With r2SCAN + SOC, we obtain for Zn2TiO4 (Fd-3m) a spin-orbit splitting energy Δ_0 of the valence band of 0.007 eV, a spin splitting of the valence band of 0.00 meV, a k-linear spin-splitting coefficient of the valence band of 0.00 eV Å, a spin-orbit-induced spin splitting in the conduction band of 0.00 meV and a conduction-band spin-splitting coefficient α of 0.00 eV Å.
Calculations on Ra2HfSe2S2 (I4/mmm) with r2SCAN + SOC yield a spin-orbit splitting energy Δ_0 of the valence band of 0.49 eV, a spin splitting of the valence band of 0.00 meV, a k-linear spin-splitting coefficient of the valence band of 0.00 eV Å, a spin-orbit-induced spin splitting in the conduction band of 0.00 meV and a conduction-band spin-splitting coefficient α of 0.00 eV Å.
With r2SCAN + SOC, we obtain for Al2AgLiTe4 (I-4) a spin-orbit splitting energy Δ_0 of the valence band of 0.68 eV, a spin splitting of the valence band of 6 meV, a k-linear spin-splitting coefficient of the valence band of 0.23 eV Å and a spin-orbit-induced spin splitting in the conduction band of 0.00 meV.
Calculations on half-Heusler RhThSb with r2SCAN + SOC yield a spin-orbit splitting energy Δ_0 of the valence band of 0.087 eV, a spin splitting of the valence band of 8 meV and a spin-orbit-induced spin splitting in the conduction band of 0.00 meV.
Calculations on Ga4As3P (P-43m) with r2SCAN + SOC yield a spin-orbit splitting energy Δ_0 of the valence band of 0.27 eV, a spin splitting of the valence band of 0.00 meV and a spin-orbit-induced spin splitting in the conduction band of 0.00 meV.
Calculations on BeTe (F-43m) with r2SCAN + SOC yield a spin-orbit splitting energy Δ_0 of the valence band of 0.93 eV, a spin splitting of the valence band of 0.00 meV and a spin-orbit-induced spin splitting in the conduction band of 0.00 meV.
Calculations on HgCd2Se3 (Cc) with r2SCAN + SOC yield a spin-orbit splitting energy Δ_0 of the valence band of 0.31 eV, a spin splitting of the valence band of 0.00 meV, a k-linear spin-splitting coefficient of the valence band of 0.09 eV Å, a spin-orbit-induced spin splitting in the conduction band of 0.00 meV and a conduction-band spin-splitting coefficient α of 0.05 eV Å.
With r2SCAN + SOC, we obtain for AlGaMgSe4 (I-4) a spin-orbit splitting energy Δ_0 of the valence band of 0.37 eV, a spin splitting of the valence band of 19 meV, a k-linear spin-splitting coefficient of the valence band of 0.24 eV Å and a spin-orbit-induced spin splitting in the conduction band of 0.00 meV.
With r2SCAN + SOC, we obtain for AlIrFeHf (F-43m) a spin-orbit splitting energy Δ_0 of the valence band of 0.19 eV, a spin splitting of the valence band of 15 meV, a spin-orbit-induced spin splitting in the conduction band of 0.00 meV and a conduction-band spin-splitting coefficient α of 0.24 eV Å.
Calculations on CuLi3Te2 (Ibam) with r2SCAN + SOC yield a spin-orbit splitting energy Δ_0 of the valence band of 0.59 eV, a spin splitting of the valence band of 0.00 meV, a k-linear spin-splitting coefficient of the valence band of 0.00 eV Å, a spin-orbit-induced spin splitting in the conduction band of 0.00 meV and a conduction-band spin-splitting coefficient α of 0.00 eV Å.
With r2SCAN + SOC, we obtain for KCs2HTe (P4/mmm) a spin-orbit splitting energy Δ_0 of the valence band of 0.67 eV, a spin splitting of the valence band of 0.00 meV, a k-linear spin-splitting coefficient of the valence band of 0.00 eV Å, a spin-orbit-induced spin splitting in the conduction band of 0.00 meV and a conduction-band spin-splitting coefficient α of 0.00 eV Å.
With r2SCAN + SOC, we obtain for AgInTe2 (I-42d) a spin-orbit splitting energy Δ_0 of the valence band of 0.65 eV, a spin splitting of the valence band of 2 meV, a k-linear spin-splitting coefficient of the valence band of 0.23 eV Å and a spin-orbit-induced spin splitting in the conduction band of 0.00 meV.
With r2SCAN + SOC, we obtain for MgHgSe2 (R3m) a spin-orbit splitting energy Δ_0 of the valence band of 0.28 eV, a spin splitting of the valence band of 2 meV, a spin-orbit-induced spin splitting in the conduction band of 0.00 meV and a conduction-band spin-splitting coefficient α of 0.20 eV Å.
Calculations on ZnCdSe2 (Cm) with r2SCAN + SOC yield a spin-orbit splitting energy Δ_0 of the valence band of 0.36 eV, a spin splitting of the valence band of 0.00 meV, a k-linear spin-splitting coefficient of the valence band of 0.05 eV Å and a spin-orbit-induced spin splitting in the conduction band of 0.00 meV.
With r2SCAN + SOC, we obtain for C12H24INaO6 (R-3) a spin-orbit splitting energy Δ_0 of the valence band of 0.84 eV, a spin splitting of the valence band of 0.00 meV, a k-linear spin-splitting coefficient of the valence band of 0.00 eV Å, a spin-orbit-induced spin splitting in the conduction band of 0.00 meV and a conduction-band spin-splitting coefficient α of 0.00 eV Å.
With r2SCAN + SOC, we obtain for In2LiNaTe4 (I-4) a spin-orbit splitting energy Δ_0 of the valence band of 0.79 eV, a spin splitting of the valence band of 5 meV, a k-linear spin-splitting coefficient of the valence band of 0.17 eV Å and a spin-orbit-induced spin splitting in the conduction band of 0.00 meV.
With r2SCAN + SOC, we obtain for ZnCuYAs2 (P3m1) a spin-orbit splitting energy Δ_0 of the valence band of 0.21 eV, a spin splitting of the valence band of 0.00 meV, a k-linear spin-splitting coefficient of the valence band of 0.07 eV Å, a spin-orbit-induced spin splitting in the conduction band of 0.00 meV and a conduction-band spin-splitting coefficient α of 0.07 eV Å.
Calculations on LaRbFr2F6 (Fm-3m) with r2SCAN + SOC yield a spin-orbit splitting energy Δ_0 of the valence band of 0.29 eV, a spin splitting of the valence band of 0.00 meV, a k-linear spin-splitting coefficient of the valence band of 0.00 eV Å, a spin-orbit-induced spin splitting in the conduction band of 0.00 meV and a conduction-band spin-splitting coefficient α of 0.00 eV Å.
With r2SCAN + SOC, we obtain for Li2AgSbSe4 (I-4) a spin-orbit splitting energy Δ_0 of the valence band of 0.24 eV, a spin splitting of the valence band of 0.00 meV, a spin-orbit-induced spin splitting in the conduction band of 0.00 meV and a conduction-band spin-splitting coefficient α of 0.08 eV Å.
With r2SCAN + SOC, we obtain for LaKSe2 (R-3m) a spin-orbit splitting energy Δ_0 of the valence band of 0.37 eV, a spin splitting of the valence band of 0.00 meV, a k-linear spin-splitting coefficient of the valence band of 0.00 eV Å, a spin-orbit-induced spin splitting in the conduction band of 0.00 meV and a conduction-band spin-splitting coefficient α of 0.00 eV Å.
With r2SCAN + SOC, we obtain for Cd2TeSe (P-4m2) a spin-orbit splitting energy Δ_0 of the valence band of 0.62 eV, a spin splitting of the valence band of 0.00 meV and a spin-orbit-induced spin splitting in the conduction band of 0.00 meV.
Calculations on HfCu4Te4 (I-42m) with r2SCAN + SOC yield a spin-orbit splitting energy Δ_0 of the valence band of 0.19 eV, a spin splitting of the valence band of 0.00 meV and a spin-orbit-induced spin splitting in the conduction band of 56 meV.
Calculations on AgLaBaSe2S (Cmcm) with r2SCAN + SOC yield a spin-orbit splitting energy Δ_0 of the valence band of 0.15 eV, a spin splitting of the valence band of 0.00 meV, a k-linear spin-splitting coefficient of the valence band of 0.00 eV Å, a spin-orbit-induced spin splitting in the conduction band of 0.00 meV and a conduction-band spin-splitting coefficient α of 0.00 eV Å.
With r2SCAN + SOC, we obtain for Al2BiAs (I-42d) a spin-orbit splitting energy Δ_0 of the valence band of 1.27 eV, a spin splitting of the valence band of 0.00 meV, a k-linear spin-splitting coefficient of the valence band of 0.15 eV Å and a spin-orbit-induced spin splitting in the conduction band of 0.00 meV.